crystal, case, functional, remark, ¹⁷O quadrupole coupling constant (C_Q) [MHz]
amorphous InGaZnO4 of low density (5.53 g/cm³), "O atom (bonded to 1 Ga and 3 Zn; 3.15 Å from the defect) at an O vacancy (charge 0; the missing O was bonded to 1 In, 1 Ga and 1 Zn; nearest metals Zn at 2.2 Å, In at 2.2 Å, Ga at 2.6 Å, Zn at 3.2 Å and Zn at 3.3 Å)", HSE06 on r2SCAN geometries, such values missed their lab check; a learned potential made the glass; it may ionize in a larger cell, -2.77